Calculated properties

Compound	Symmetry	System	Method	Remark	Result
GaSb3(PO4)6	No. 146	-	r2SCAN	-	constant-volume specific heat (Cv, 298 K) 0.535 J g⁻¹ K⁻¹
SrCa3Hf4O12	No. 6	-	r2SCAN	-	frequency of the most intense Raman mode 438 1/cm; strongest Raman peak area as % of total spectral area 15; scattering efficiency of the strongest Raman-active phonon 24 ×10⁻⁹ per cm per sr; total Raman scattering efficiency 160 ×10⁻⁹ per cm per sr; ⟨ε∞⟩ 4.09
Sb2S3	P-1	electrons	r²SCAN + SOC	-	maximum power factor per unit relaxation time (PF/τ) at 300 K 5.3 ×10¹⁰ W/(m K² s); maximum power factor per unit relaxation time (PF/τ) at 600 K 13 ×10¹⁰ W/(m K² s); maximum power factor per unit relaxation time (PF/τ) at 900 K 18 ×10¹⁰ W/(m K² s)
Sc2Zn5Al	Amm2	-	r2SCAN	-	ωp 4.6 eV; rms Fermi velocity 0.55 ×10⁶ m/s; D(EF) including both spins 0.43 per eV per atom; Eliashberg coupling constant λ 0.40; electron–phonon transport coupling constant λtr 0.41; phonon energy at 50% of the integrated transport EPC strength λtr 15 meV
AuTeI	P21/c	-	r²SCAN+rVV10 and r²SCAN	-	wavenumber of the most intense infrared band 129 1/cm; IIR of the strongest band 73.2 km/mol; infrared intensity sum 145 km/mol; largest ωLO among the polar modes 184 1/cm
AgGeTeO6	C2/c	-	r2SCAN	-	highest phonon frequency ω_max 722 1/cm; highest longitudinal-optic mode frequency at the Brillouin zone centre 721 1/cm; phonon band center 393 1/cm; equivalent Debye temperature for the first phonon frequency moment 753 K; largest phonon DOS gap 54 1/cm; zero-point energy correction 73.0 meV per atom
SrTa2O6 (strontium metatantalate)	No. 123	-	r2SCAN	-	square root of the c-axis mean-square displacement (MSD) of Sr at 298 K 0.077 Å; u_rms of Sr perpendicular to c at 298 K 0.078 Å; square root of the c-axis mean-square displacement (MSD) of Ta at 298 K 0.060 Å; u_rms of Ta perpendicular to c at 298 K 0.056 Å; square root of the c-axis mean-square displacement (MSD) of O at 298 K 0.092 Å; u_rms of O perpendicular to c at 298 K 0.091 Å
CoFeCrO4	No. 74	-	r²SCAN+U	-	ΔHf -1.85 eV atom⁻¹
NiPt3Si4	No. 11	-	r2SCAN	-	mean on-site interatomic force constant (IFC) for Ni 120 N/m; mean on-site interatomic force constant (IFC) for Pt 188 N/m; mean on-site interatomic force constant (IFC) for Si 162 N/m
Na2SrV4O12	No. 125	-	r2SCAN	-	largest ωLO among the polar modes 1014 1/cm
La2SiO4(CN2)	No. 2	-	r2SCAN	-	low-frequency dielectric constant 13.6
Ca2FeGaO5	Pnma	-	r²SCAN+U	-	ΔHf -2.60 eV atom⁻¹
InSbSe	No. 8	-	r²SCAN+rVV10	-	indium phonon band centre 119 1/cm; antimony phonon band centre 108 1/cm; selenium phonon band centre 141 1/cm
A15 Ta3Sb	-	electron transport	r²SCAN + SOC	The undoped crystal's own electrons and holes change the coefficient by 10 μV/K or more up to 10²¹ per cm³ at 300 K, up to 10²¹ at 600 K and up to 10²¹ at 900 K, and the second set's often at heavier doping and lower temperature too. Those values, of which some even have their sign reversed, hang on the overlap, and on giving electrons and holes the same relaxation time. HSE06 gives these bands no gap	thermoelectric power (TEP) at 900 K with doping of 1e+18 per cubic centimetre 14 uV/K; thermoelectric power (TEP) at 900 K with doping of 1e+19 per cubic centimetre 14 uV/K; thermoelectric power (TEP) at 900 K with doping of 1e+20 per cubic centimetre 11 uV/K; thermoelectric power (TEP) at 900 K with doping of 1e+21 per cubic centimetre -21 uV/K
Mg2In2Se5	No. 164	-	r²SCAN+rVV10	-	ΔHf -1.03 eV atom⁻¹
Sr2CrMoO6	No. 12	-	r²SCAN+U	-	theoretical band gap 0.78 eV
SiSeS	No. 14	-	r²SCAN and r²SCAN+rVV10	-	low-frequency dielectric constant 6.0
YPtAs	No. 194	-	r2SCAN	-	square root of the per-axis mean-square displacement (MSD) of Y at 0 K 0.041 Å; square root of the per-axis mean-square displacement (MSD) of Pt at 0 K 0.035 Å; square root of the per-axis mean-square displacement (MSD) of As at 0 K 0.040 Å
CrV3O9	No. 15	-	r²SCAN+U and HSE06	-	low-frequency dielectric constant 8.8
BaAg2GeSeS3	P1	electrons	HSE06 + SOC	-	thermoelectric power (TEP) at 300 K with doping of 1e+18 per cubic centimetre -349 uV/K; thermoelectric power (TEP) at 300 K with doping of 1e+19 per cubic centimetre -179 uV/K; thermoelectric power (TEP) at 300 K with doping of 1e+20 per cubic centimetre -73 uV/K
Y2Te3	Fddd	at 300 K	r²SCAN+rVV10	-	κL along a 2.8 W m-1 K-1; b-direction phonon thermal conductivity kph 3.1 W m-1 K-1; κL along c 2.8 W m-1 K-1
LaAgOS (lanthanum silver oxysulfide)	No. 129	-	r2SCAN	-	wavenumber of the most intense infrared band 299 1/cm; IIR of the strongest band 1295 km/mol; infrared intensity sum 2876 km/mol; largest ωLO among the polar modes 539 1/cm
Ru2SeS3	No. 4	Se 3d core electrons, reference: 2H-NbSe2, in space group 194	r2SCAN	-	core-level-to-VBM binding energy difference 54.20 eV; core-level shift 1.10 eV; initial-state BE shift 0.90 eV; final-state contribution to the core-level shift 0.20 eV
Sr3TiO5	No. 140	electron transport	r²SCAN + SOC	-	thermoelectric power (TEP) at 300 K with doping of 1e+18 per cubic centimetre -598 uV/K; thermoelectric power (TEP) at 300 K with doping of 1e+19 per cubic centimetre -400 uV/K; thermoelectric power (TEP) at 300 K with doping of 1e+20 per cubic centimetre -212 uV/K; thermoelectric power (TEP) at 300 K with doping of 1e+21 per cubic centimetre -78 uV/K